Computed values

Q: What does r²SCAN give for zinc on the magnesium site (Zn_{Mg}) (next to 1 Al, 4 Cu and 8 Mg) in Mg2CuAl (space group P4mm) (substitution level 1/16)?
A: The unit-cell edge length a is 2.984 Å, the unit cell dimension c is 7.619 Å, the mean distance between the dopant and its 13 nearest neighbours is 2.937 Å and the lattice volume change on a per-atom basis is -1.447 %.

Q: What does r²SCAN give for lanthanum on the barium site (La_{Ba}) in Ba2Mg6In (space group C2/m) (substitution level 1/8)?
A: The unit-cell edge length a is 10.69 Å, the b-axis length is 6.887 Å, the unit cell dimension c is 7.362 Å, the mean distance between the dopant and its 17 nearest neighbours is 3.809 Å and the lattice volume change on a per-atom basis is -1.540 %.

Q: What does r²SCAN give for Pd substituting for Ir (site 1 of 2) in Ti6Ir7Al16 (space group Fm-3m) (1 in 7)?
A: The unit-cell edge length a is 12.09 Å, the mean distance between the dopant and its 8 nearest neighbours is 2.546 Å and the lattice volume change on a per-atom basis is 0.293 %.

Q: What does HSE06 give for CsRbCd2P2 (space group C2/m)?
A: The unit-cell edge length a is 7.675 Å, the b-axis length is 4.432 Å, the unit cell dimension c is 11.19 Å, the theoretical density is 4.408 g cm⁻³, the avg. NN distance rNN is 2.968 Å and the average bond length from Rb to its 12 closest atoms is 3.715 Å.

Task: estimate the GGA-PBEsol result for CsV5Se8 (space group C2/m) (remark: doubtful).
Answer: unit-cell edge length a 18.11 Å, b-axis length 3.422 Å and unit cell dimension c 9.199 Å

Task: estimate the r²SCAN result for platinum on the copper site (Pt_{Cu}) in chalcopyrite copper gallium diselenide (space group I-42d) (10% Pt doping).
Answer: unit-cell edge length a 5.648 Å, unit cell dimension c 11.01 Å, mean distance between the dopant and its 4 nearest neighbours 2.479 Å and lattice volume change on a per-atom basis 0.651 %

Task: estimate the r²SCAN result for gold on the nickel site (Au_{Ni}) in RhNiP (space group P4/nmm) (substitution level 1/8).
Answer: unit-cell edge length a 3.536 Å, unit cell dimension c 5.897 Å, mean distance between the dopant and its 12 nearest neighbours 2.611 Å and lattice volume change on a per-atom basis 3.765 %

Task: estimate the r²SCAN result for Ti2MoAu (space group Fm-3m).
Answer: unit-cell edge length a 6.349 Å, theoretical density 10.09 g cm⁻³, avg. NN distance rNN 2.749 Å and separation of the closest pair of atoms 2.749 Å